1. intermetallic Mo$_{2}$Cr (space group P-3m1), (0001) surface plane, 13.2 Å thick layer: GGA-PBEsol WF 3.97 eV
2. MnPt3Ni8 (space group P2/m), neutral Ni-on-Pt antisite (next to 12 Ni), 24-atom cell, from the pure elements: GGA-PBEsol E$_{f}$ 0.49 eV
3. L12 ScRh$_{3}$, (111) surface plane, 9.0 Å thick layer: r²SCAN WF 4.27 eV
4. intermetallic Ti$_{5}$WRu$_{4}$ (space group P4/mmm), (110) surface plane, 8.6 Å thick layer: PET-OMAD-S (machine-learned potential) surface energy per unit area 2.61 J m-2